Within the study of adsorption in HSE06+D4 (starting from r²SCAN's structures), a (113) slab of SrBa2B18 (P4/mmm) is found to have an adsorption energy of O by HSE06+D4 of -1.70 eV, an adsorption energy of S by HSE06+D4 of -2.02 eV and an adsorption energy of O less that of S by HSE06+D4 of 0.317 eV.

A (100) slab of AuAgS (P21/m) (slab: large) was studied in the study of adsorption in HSE06+D4 (starting from r²SCAN's structures), where its adsorption energy of O by HSE06+D4 equals 2.64 eV, its adsorption energy of S by HSE06+D4 equals 0.85 eV and its adsorption energy of O less that of S by HSE06+D4 equals 1.788 eV.

A (0001) slab of GaTa2C MAX phase was studied in the study of adsorption in HSE06+D4 (starting from r²SCAN's structures), where its adsorption energy of O by HSE06+D4 equals -2.69 eV.

The (110) surface of Ti2NbGa (Cmcm) was studied in the study of adsorption in HSE06+D4 (starting from r²SCAN's structures), where its adsorption energy of O by HSE06+D4 equals -3.32 eV.

The (001) surface of La3Ga4 (Immm) was studied in the study of adsorption in HSE06+D4 (starting from r²SCAN's structures), where its adsorption energy of O by HSE06+D4 equals -1.67 eV.